Simulation summary

Q: What does a collision-limit estimate on CCSD(T)//PBE0-D3(BJ) give for the gas-phase reaction AlMeCl2(C2H4) → AlMeCl2 + C2H4 (remark: not checked against measurements; at the collision or kT/h limit)?
A: The log10 of an upper bound on the high-pressure rate constant in s⁻¹ (300 °C) is 13.1.

Task: estimate the a collision-limit estimate on ωB97M-V//PBE0-D3(BJ) result for the gas-phase reaction [BeEt2]2 → 2 BeEt2 (remark: not checked against measurements).
Answer: log10 of an upper bound on the high-pressure rate constant in s⁻¹ (200 °C) 9.7, log10 of an upper bound on the high-pressure rate constant in s⁻¹ (300 °C) 11.4 and log10 of an upper bound on the high-pressure rate constant in s⁻¹ (400 °C) 12.7

Q: What does a collision-limit estimate on PBE0-D3(BJ) give for the gas-phase reaction VO(NMe2)3 → VO(NMe2)2 + NMe2 (remark: not checked against measurements)?
A: The log10 of an upper bound on the high-pressure rate constant in s⁻¹ (200 °C) is -9.0, the log10 of an upper bound on the high-pressure rate constant in s⁻¹ (300 °C) is -3.9 and the log10 of an upper bound on the high-pressure rate constant in s⁻¹ (400 °C) is -0.4.

Task: estimate the a collision-limit estimate on CCSD(T)//PBE0-D3(BJ) result for the gas-phase reaction Ga(NEtMe)3 → Ga(NEtMe)2 + NEtMe (remark: not checked against measurements).
Answer: log10 of an upper bound on the high-pressure rate constant in s⁻¹ (200 °C) -14.2, log10 of an upper bound on the high-pressure rate constant in s⁻¹ (300 °C) -8.2 and log10 of an upper bound on the high-pressure rate constant in s⁻¹ (400 °C) -3.9

Q: What does a collision-limit estimate on CCSD(T)//PBE0-D3(BJ) give for the gas-phase reaction MoCl4(OiPr) → MoCl3(OiPr) + Cl (remark: not checked against measurements)?
A: The log10 of an upper bound on the high-pressure rate constant in s⁻¹ (200 °C) is -8.5, the log10 of an upper bound on the high-pressure rate constant in s⁻¹ (300 °C) is -4.1 and the log10 of an upper bound on the high-pressure rate constant in s⁻¹ (400 °C) is -1.0.

Q: What does a collision-limit estimate on CCSD(T)//PBE0-D3(BJ) give for the gas-phase reaction Ta(CH2Ph)Cl4 → TaCl4 + CH2Ph (remark: not checked against measurements)?
A: The log10 of an upper bound on the high-pressure rate constant in s⁻¹ (200 °C) is -1.7, the log10 of an upper bound on the high-pressure rate constant in s⁻¹ (300 °C) is 2.1 and the log10 of an upper bound on the high-pressure rate constant in s⁻¹ (400 °C) is 4.8.

Q: What does a collision-limit estimate on ωB97M-V//PBE0-D3(BJ) give for the gas-phase reaction MoO2H2 → MoO2H + H (remark: not checked against measurements)?
A: The log10 of an upper bound on the high-pressure rate constant in s⁻¹ (200 °C) is -15.5, the log10 of an upper bound on the high-pressure rate constant in s⁻¹ (300 °C) is -9.8 and the log10 of an upper bound on the high-pressure rate constant in s⁻¹ (400 °C) is -5.8.

Q: What does a collision-limit estimate on ωB97M(2)//PBE0-D3(BJ) give for the gas-phase reaction Rh(thd)(cod) → Rh(thd) + cod (cod: 1,5-cyclooctadiene, thd: 2,2,6,6-tetramethyl-3,5-heptanedionato) (remark: not checked against measurements; the functionals disagree widely; a ground state's spin is unsure)?
A: The log10 of an upper bound on the high-pressure rate constant in s⁻¹ (200 °C) is -23.5, the log10 of an upper bound on the high-pressure rate constant in s⁻¹ (300 °C) is -15.7 and the log10 of an upper bound on the high-pressure rate constant in s⁻¹ (400 °C) is -10.3.

Q: What does a collision-limit estimate on ωB97M-V//PBE0-D3(BJ) give for the gas-phase reaction [Mo(OH)5]2 → 2 Mo(OH)5 (remark: not checked against measurements; a ground state's spin is unsure)?
A: The log10 of an upper bound on the high-pressure rate constant in s⁻¹ (200 °C) is 11.9.

Task: estimate the a collision-limit estimate on ωB97M(2)//PBE0-D3(BJ) result for the gas-phase reaction Ru(acac)2(cod) → Ru(acac)2 + cod (acac: acetylacetonato, cod: 1,5-cyclooctadiene) (remark: not checked against measurements; far from the other functionals).
Answer: log10 of an upper bound on the high-pressure rate constant in s⁻¹ (200 °C) -8.2, log10 of an upper bound on the high-pressure rate constant in s⁻¹ (300 °C) -2.9 and log10 of an upper bound on the high-pressure rate constant in s⁻¹ (400 °C) 0.8

Task: estimate the a collision-limit estimate on ωB97M(2)//PBE0-D3(BJ) result for the gas-phase reaction CoCp(C4H6) → Co(C4H6) + Cp (C4H6: butadiene) (remark: not checked against measurements; far from the other functionals; a ground state's spin is unsure).
Answer: log10 of an upper bound on the high-pressure rate constant in s⁻¹ (200 °C) -44.9, log10 of an upper bound on the high-pressure rate constant in s⁻¹ (300 °C) -33.3 and log10 of an upper bound on the high-pressure rate constant in s⁻¹ (400 °C) -25.3

Task: estimate the a collision-limit estimate on CCSD(T)//PBE0-D3(BJ) result for the gas-phase reaction MoCp2H2 → MoCpH2 + Cp (remark: not checked against measurements; a ground state's spin is unsure).
Answer: log10 of an upper bound on the high-pressure rate constant in s⁻¹ (200 °C) -34.5, log10 of an upper bound on the high-pressure rate constant in s⁻¹ (300 °C) -24.4 and log10 of an upper bound on the high-pressure rate constant in s⁻¹ (400 °C) -17.4

Task: estimate the a collision-limit estimate on PBE0-D3(BJ) result for the gas-phase reaction Ba(NMe2)2 → Ba(NMe2) + NMe2 (remark: not checked against measurements).
Answer: log10 of an upper bound on the high-pressure rate constant in s⁻¹ (200 °C) -8.4, log10 of an upper bound on the high-pressure rate constant in s⁻¹ (300 °C) -3.6 and log10 of an upper bound on the high-pressure rate constant in s⁻¹ (400 °C) -0.3

Q: What does a collision-limit estimate on CCSD(T)//PBE0-D3(BJ) give for the gas-phase reaction [InMe2(SH)]2 → 2 InMe2(SH) (remark: not checked against measurements)?
A: The log10 of an upper bound on the high-pressure rate constant in s⁻¹ (200 °C) is 4.9, the log10 of an upper bound on the high-pressure rate constant in s⁻¹ (300 °C) is 7.6 and the log10 of an upper bound on the high-pressure rate constant in s⁻¹ (400 °C) is 9.5.

Task: estimate the a collision-limit estimate on ωB97M(2)//PBE0-D3(BJ) result for the gas-phase reaction Zr(CF3)(NMe2)3 → Zr(CF3)(NMe2)2 + NMe2 (remark: not checked against measurements; a species has a lower, rearranged form).
Answer: log10 of an upper bound on the high-pressure rate constant in s⁻¹ (200 °C) -22.6, log10 of an upper bound on the high-pressure rate constant in s⁻¹ (300 °C) -15.1 and log10 of an upper bound on the high-pressure rate constant in s⁻¹ (400 °C) -9.8

Task: estimate the a collision-limit estimate on CCSD(T)//PBE0-D3(BJ) result for the gas-phase reaction In(tBu)3 → In(tBu)2 + tBu (remark: not checked against measurements).
Answer: log10 of an upper bound on the high-pressure rate constant in s⁻¹ (200 °C) -2.3, log10 of an upper bound on the high-pressure rate constant in s⁻¹ (300 °C) 1.7 and log10 of an upper bound on the high-pressure rate constant in s⁻¹ (400 °C) 4.6